formula & space group & case & theory & remark & result \\
\hline
LiKSe & P4/nmm & +0.8% strain applied along the [100] axis & r2SCAN+D3(BJ) & - & calculated minimum direct band gap 3.358 eV \\
AuCu2 & P-3m1 & - & PET-OMAD-S (machine-learned potential) & without LO-TO splitting & ω_max(Γ) 236 cm-1 \\
CoCd2MgO4 & P3m1 & - & GGA-PBEsol & not the ground state & density of states N(E) averaged over approximately E_F ± 0.2 eV 0.252 states/eV per atom; spin polarization near the Fermi level -85.82 %; largest single-site spin moment (m_max) 2.353 Bohr magnetons \\
MnScB2 & P6_3/mmc & - & GGA-PBE & - & net magnetization 0.00 Bohr magnetons per atom \\